| Crystal | Space group | System | Functional | Remark | Result |
|---|---|---|---|---|---|
| OH-terminated α-cristobalite SiO₂(101) with 4.9 single Si-OH groups per nm² | - | band of the Si-O stretch of OH bonded to Si (mixed with the bend of OH bonded to Si; motion of the slab's own bonds; the higher in wavenumber of 2 such; 5 modes per cell) at the reacting site after the step O-MoOCl3* + H → O-MoOCl2* + HCl (earlier: MoOCl4 binds at O-H and loses Cl as HCl), 1.6 nm² cell | DFT (PBEsol) | such values missed their lab check in r2SCAN+rVV10; the product may have lower forms | intensity-weighted ⟨ν̃_harm⟩ 955 cm⁻¹ |
| non-crystalline La₂Si₂O₇ | - | reaction La-O + HBr → La-Br + H-O of one molecule with one La-O bond, at one 2.52 Å bond picked as typical, with the attacked La bonded to 8 O, and the leaving O to 1 Si and 3 La at angles of 96°, 113° and 125° to the bond | PBE0-D3(BJ) on r2SCAN+rVV10 geometries | the same calculation in r2SCAN+rVV10 missed its lab check on reaction energies; a learned potential made the glass; other bonds change too; the search is unsure in glasses with a metal; the molecule falls apart with no barrier; the attacked bond doesn't fully break | E(product) − E(empty glass) − E(free molecule) 0.43 eV |
| the gas-phase dissociative ionization e⁻ + AsMe2(NiPr2) → AsMe(NiPr2) + CH3⁺ + 2 e⁻ | - | - | r2SCAN-D4//ωB97X-D3(BJ) | not checked against measurements | thermodynamic threshold (T = 0 K) 12.50 eV |
| rock-salt MgO | - | (111) film at 0% biaxial strain, space group Fm-3m, pseudocubic axes a ≤ b ≤ c | DFT (PBEsol) | the same calculation in r2SCAN+rVV10 missed its lab check; r2SCAN+rVV10 missed a lab check of how strain shifts anatase's soft mode | soft-mode fraction of the ionic dielectric constant along a 1; fractional soft-mode contribution to ε_ion along b 1; Δε_soft/ε_ion along c 1 |
| 4H-carborundum | P6₃mc | magnesium–phosphorus complex (Mg_Si–P_Si), 4H polytype, charge 0, spin 1/2, on the quasi-cubic site of Si and the quasi-cubic site of Si, about C1 symmetry, nucleus: P with 4 C at 1.74 to 1.84 Å, part of the defect, 3.79 Å from the atom with the most spin | DD-PBE0 on HSE06 geometries | the isotropic part lacks core polarization | A_iso(³¹P) -4.68 MHz; anisotropic part of the ³¹P hyperfine tensor, (A∥ − a_iso)/2 0.48 MHz |
| WSi₂ (tungsten silicide) | I4/mmm | isolated 1.14 nm thick (110) slab, 5 atomic layers, with 5.6 H atoms/nm² adsorbed in an ordered layer on the top face, 300 K, current along [1-1-1] | PBEsol on rescaled r2SCAN geometries | not checked against measurements | width-normalised Sharvin conductance GSh/W 6.62 G₀/nm; G_ballistic/A 0.452 ×10¹⁵ S/m²; ballistic G/A as a fraction of the bulk value 2.69; (σ/τ)/(σ/τ)_bulk at equal constant τ 1.44; ballistic conductance relative to the clean film along the same crystal direction 1.00 |
| bare GaAs(110) | - | etch step (*As)2(*AsH)GaBr → the surface without it + GaBr(g) (GaBr leaving; once the site has reacted with 1 HBr), 1.35 nm² cell | RPBE//r2SCAN+rVV10 | not checked against measurements | energy change on reaction to the separated products 1.44 eV; E_des of the gaseous product 0.46 eV |
| reaction Ru(acac)2(CO)2* → Ru(acac)2(CO)* + CO* on Ru(10-15) | - | acac: acetylacetonate | optB88-vdW//rev-vdW-DF2 | the same calculation in rev-vdW-DF2 missed its lab check; no saddle, as the path falls straight to the products; the top lies below the separated reactants or products | peak energy of the proposed reaction pathway with respect to the adsorbed reactant -0.11 eV; apparent activation energy along the proposed path, relative to the reactant in the gas phase -3.64 eV |
| fluorinated monoclinic ZrO2(-111), with 18.0 F per nm² | - | ligand transfer F* + Al(C2H5)3 → C2H5* + AlF(C2H5)2, which hands C2H5 to a top Zr atom (originally bonded to 5 F and 3 O), 1.33 nm² cell | r2SCAN+rVV10 | the starting site has a lower form; the surface is metastable, as it has a lower form | length of the C–Zr bond formed in the reaction, in the product geometry 2.21 Å |
| Aurivillius-phase strontium bismuth tantalum oxide | Cmc2₁ | erbium-for-bismuth substitution (Er_Bi) | r2SCAN meta-GGA | - | r_min(Er–O), charge state q = +4 2.19 Å; Er off-site displacement, q = +4 1.00 Å |
| bare RuO2(110) | - | ordered monolayer of the amine C4H11N (R-NH2 → RNH2*, R = butyl), 5.1 molecules per nm², 2 per cell | r2SCAN+rVV10 on rev-vdW-DF2 geometries | this kind of calculation missed its lab check; r2SCAN+rVV10's magnetism here may be an artefact; such changes were mostly too negative; without spin, though the layer may be magnetic | ΔWF upon coating -2.77 eV |
| alpha-Al2O3 | R-3c | F on O's site next to Zr on Al's site, in its lowest form at each charge | HSE06 hybrid DFT | the spin is unsure; not checked against measurements | lowest eigenvalue of the elastic dipole tensor in charge state 0 (positive for lattice expansion) 14.8 eV; second-largest principal component of the elastic dipole tensor for charge state 0 (positive if the defect expands the lattice) 23.4 eV; largest eigenvalue of the defect force-dipole tensor at charge 0 (positive when the defect expands the lattice) 41.8 eV |
| NbC | Fm-3m | Ge on C's site, rich limits set by the pure elements or spontaneous vacancies, ignoring other compounds | optB86b-vdW on r2SCAN geometries | not checked against measurements | Ge impurity formation energy in the Nb-rich limit, referenced to bulk Ge 3.45 eV; Ge impurity formation energy in the C-rich limit, referenced to bulk Ge 3.57 eV |
| an O vacancy with added 2 H near the interface of SiO2 on GaN(1-100) | - | 0.7 Å into the amorphous SiO2 from interface 1 | r2SCAN meta-GGA | one site in one model; a metastable level in HSE06; the passivant doesn't stay bonded at the defect; the same calculation in HSE06 missed its lab check | energy of the +4/+3 transition level relative to the valence-band edge of GaN 0.80 eV |
| orthorhombic Hf₀.₅Zr₀.₅O₂ sandwiched between W(001) electrodes with 6.0 additional O atoms/nm² | - | O atom (bonded to 2 W at 1.99 to 2.11 Å and 1 Hf at 2.04 Å; 2.9 Å from the defect's centre; 1.3 Å outside the electrode's outer plane that the polarization points away from) at N on O's site (1.3 Å outside the electrode's outer plane that the polarization points away from) in a stack | LAK ΔSCF on r2SCAN geometries | atoms' shifts narrowly missed their lab check; one small model of the interface; the stack has a lower, rebuilt form | O 1s CLS vs. the same atom with the defect absent -0.14 eV |
| otherwise H-passivated (110) surface of Si | - | band of the Si-H stretch of SiH bonded to Ge and two Si (one mode per cell) at the reacting site after the step SiH4(g) → SiH3* + H* (at two bonded surface atoms (bare Ge and bare Ge)), 1.3 nm² cell | r2SCAN+rVV10 | not checked against measurements; the product may have lower forms | infrared band strength per cell for out-of-plane polarisation 6.5 km/mol |
| amorphous In-Ga-Zn-O (In:Ga:Zn = 2:3:1) | - | O atom (bonded to 3 In and 1 Zn; to 2 In and 1 Ga without the defect; 2.79 Å from the defect) at interstitial H (charge -1; as a hydroxyl; nearest metals In at 2.6 Å, Ga at 2.6 Å, In at 2.7 Å, Ga at 2.8 Å and In at 2.8 Å) | r2SCAN meta-GGA | not checked against measurements; a learned potential made the glass; metals trap two of the electrons, and in HSE06 such forms are almost never as stable as charge +1; includes a lasting rearrangement of the glass; without the cell's charged background, about 0.2 eV higher per unit of positive charge; with the core hole its sign may differ | ΔEB(O 1s, initial state) with respect to the pristine-film O average -0.24 eV; initial-state ΔBE(O 1s) vs. the same atom without the defect -0.06 eV |
| diamond-cubic Ge | Fd-3m | Ga on Ge's site next to interstitial O, at the measured lattice, charge -1, C1 but nearly Cs symmetry | RPBE | - | ⟨d(O–Ge)⟩ (defect O, 2 neighbors, 64-site cell, 1 k-point) 1.809 Å |
| zinc-blende ZnSe | - | fluorine-for-selenium substitution (F_Se), charge +1, F relaxed off the site, no free-carrier scattering, 1e20 defects/cm³ | r2SCAN + T-matrix and Boltzmann transport | this method missed its lab check on dopants that give free carriers; rough, as a distortion around the defect is nearly unstable | lattice thermal conductivity κL at 300 K in the mass-only approximation for defect scattering 16.8 W/(m·K) |
| clean rutile TiO₂(110) slab | - | ordered monolayer of the sulfonic acid C6H6O3S (R-SO3H → RSO3* + H*, R = phenyl, H* on a surface anion) | r2SCAN+rVV10 on rev-vdW-DF2 geometries | not checked against measurements; sensitive to the slab's thickness; a small difference, which magnifies errors; at one density or more, not every molecule is bonded to the surface; at one density or more, protons moved, so the layer isn't quite the equation's product | differential reaction energy per molecule from 3.49 to 5.23 molecules/nm² (negative = favorable) -0.8 eV |
| RuCl2(CO)3 adsorbed on Ru/Si-terminated CsCl-type RuSi(110) precovered with 4.1 I per nm² | - | 0.97 nm² cell | rev-vdW-DF2 | - | total net Bader charge summed over the adsorbate atoms -0.31 e; adsorbate-induced work function change -0.13 eV; highest harmonic wavenumber of the adsorbate 2088 cm⁻¹ |
| monoclinic hafnium(IV) oxide | P2₁/c | lutetium–zirconium complex (Lu_Hf–Zr_Hf), charge 0, spin 1/2, about C1 symmetry, nucleus: O with 2 Hf at 2.00 to 2.09 Å and 1 Lu at 2.14 Å, 2.86 Å from the atom with the most spin | HSE06 hybrid DFT | - | site-projected net spin of p character (PAW sphere) 0.021 electrons |
| free-standing (011̄1) La₂O₃ slab (hexagonal, P-3m1) comprising 6 cation layers | - | indexed on a 3.9 × 3.9 × 6.1 Å cell, 2×1 cell, with 3 HF taken up on each face per 55 Å² cell | r2SCAN+rVV10 | not checked against measurements | interlayer spacing between cation layers 1 and 2 (numbered from the surface, averaged over both faces) 3.053 Å; interlayer spacing between cation layers 2 and 3 (numbered from the surface, averaged over both faces) 3.021 Å; interlayer spacing between cation layers 3 and 4 (numbered from the surface, averaged over both faces) 2.954 Å |
| ZrC | Fm-3m | O migration by the interstitial mechanism, at rest O takes a site of C and pushes that atom out, at the highest saddle for diffusion in three dimensions, O next to 1 C | r2SCAN meta-GGA | - | partial charge on oxygen from Bader analysis -1.34 e; V_Bader(O) 8.8 Å^3 |